First-principles data

Calculations on orthorhombic BaPbZr2O6 (Pmm2) with rSCAN yield a theoretical smallest valence-to-conduction band gap at the same k-point of 4.188 eV.
Calculations on L12 TiCo3 (Pm-3m) (at 16 gigapascals) with r²SCAN (remark: doubtful) yield a magnetic moment of 0.70 μB per atom.
Calculations on tetragonal Fe2Co3Ag3 (P4mm) with LAK yield a theoretical electronic band gap of 0.00 eV.
Calculations on trigonal Sc3Ga2Al3N8 (P3m1) with PET-MAD-S 1.6 (machine-learned potential) yield an E_f of -1.44 eV per atom.
Calculations on cubic NiCr2Se4 (Fd-3m) (under uniaxial strain of +0.75% in the [001] direction) with GGA-PBE (remark: doubtful) yield a density of 5.806 g cm⁻³, an average nearest-neighbor distance ⟨d_NN⟩ of 2.386 Å, a shortest Ni nearest-neighbour distance of 2.333 Å, a first-shell Ni bond distance (max.) of 2.333 Å and a mean transverse strain ε_trans of -0.280 %.
With GFN1-xTB (tight binding), we obtain for Ag3AuCl4 (I4/mmm) (remark: doubtful: it relaxed to a cell whose proportions differ from the given one's by over 8%) an elastic modulus C33 of 92.70 GPa, an elastic modulus C44 of 2.63 GPa, a Poisson's ratio from the Hill-averaged bulk and shear moduli of 0.448, an aggregate compressional wave velocity V_P of 3.438 km/s, a polycrystalline shear wave velocity of 1.051 km/s and a Θ_D (elastic) of 127.7 K.
Calculations on hexagonal Mg2LaTe3F (P-6m2) with PET-MAD-S 1.6 (machine-learned potential) yield an elastic modulus C44 of 25.53 GPa.
With GGA-PBE, we obtain for HfTi3 (Imm2) (+2.4% uniaxial strain along [100], other dimensions held) a density of electronic states g(E) within roughly 0.2 eV on either side of the Fermi level of 1.102 states/eV per atom and an average Fermi velocity of 2.582 10⁵ m/s.
Calculations on trigonal Ga4Te2SeS (P3m1) (biaxial ε_∥ = -2.4%, (0001) plane) with PBEsol+D3(BJ) yield a strain energy of 9.801 meV/atom and a mean in-plane stress σ_∥ (positive = tensile) of -2.668 GPa.
Calculations on rhombohedral TaMo (R-3m) with EAM (force field) yield a cell volume per atom of 16.7 Å³/atom.
Calculations on rhombohedral Ge2Si3 (R-3m) with r²SCAN yield a lattice parameter a of 3.908 Å, a unit-cell edge length c of 47.83 Å, a density of 3.614 g cm⁻³ and an average nearest-neighbor distance ⟨d_NN⟩ of 2.378 Å.
With PET-MAD-S 1.6 (machine-learned potential), we obtain for monoclinic HfTa3Si4 (Pm) an E_f of -0.59 eV per atom.